First-principles data

We ran DFT-r2SCAN on the (100) surface of Mg2C3 [C2/m] (14.0 Å film) and found that its theoretical band gap is 1.07 eV. We ran DFT-r2SCAN on nickel indium telluride (NiIn2Te4) [C2] and found that its theoretical band gap is 0.00 eV. When Ca6HfSe8 [Fm-3m] is calculated with GW (G0W0 from r2SCAN), the theoretical band gap is 3.51 eV. When the (10-10) surface of La2Cu6P3 [P-62m] (6.2 Å film) is calculated with DFT-HSE06, the theoretical band gap is 0.00 eV. When Cd2Zn2Hg2S5Te [P1] is calculated with B3LYP, the theoretical band gap is 1.88 eV. We ran optB88-vdW on α-Ga2O3 [R-3c] and found that its theoretical band gap is 2.67 eV. In the lab, it shows a band gap of 5.1 eV (α, corundum). We ran N12-SX on Sc6TeO12 [R-3] and found that its theoretical band gap is 5.70 eV. When a 2D sheet of Sn2TaS4Se2 [C2/m] (1-layer) is calculated with mBEEF, the theoretical band gap is 0.00 eV. When WTi5Ge2Si2 [Cmmm] is calculated with DFT-PBEsol, the theoretical band gap is 0.00 eV. When the (101) surface of Ru2ZnAl3 [P4/mmm] (11.7 Å film) is calculated with optB86b-vdW, the theoretical band gap is 0.00 eV. We ran TM on barium ruthenium antimonide (BaRu2Sb2) [Fmmm] and found that its theoretical band gap is 0.00 eV. We ran revPBE0 on CdAg2GeTe2S2 [C2] and found that its theoretical band gap is 2.01 eV.